Calculated properties

amorphous SiO<sub>2</sub> with 4.1 OH/nm², reaction O-H* + SiHCl3 → O-SiHCl2* + HCl (first ligand exchange), in-plane supercell area 1.45 nm² by transition-state theory on ωB97M-V//r2SCAN+rVV10 (remark: r2SCAN+rVV10 missed its lab check on barriers; one patch of a glass that a learned potential made) -> log10 of the rate coefficient in s⁻¹ for crossing the barrier out of the adsorbed state at 300 °C 2.6, log10 of the rate coefficient in s⁻¹ for crossing the barrier out of the adsorbed state at 400 °C 3.9
otherwise clean Si(001)-2×1, reaction GeH3* → GeH2* + H* (decomposition of an adsorbed fragment; the group's H moves to a surface Si atom that is three or more bonds from its site, and its Ge atom bonds to a surface Si atom that is two bonds from its site) at the two atoms of one dimer (Ge-GeH3 and Ge-H), 2.36 nm² cell by transition-state theory on rev-vdW-DF2//r2SCAN+rVV10 (remark: r2SCAN+rVV10 missed its lab check on barriers; a bare dimer is flat rather than buckled in some state; a lower path may exist; a spin crossing wasn't calculated; a structure isn't fully relaxed) -> log10[k(400 °C)/s⁻¹] 8.4, log10[k(600 °C)/s⁻¹] 9.4, log10[k(800 °C)/s⁻¹] 10.0, log10[k(1000 °C)/s⁻¹] 10.5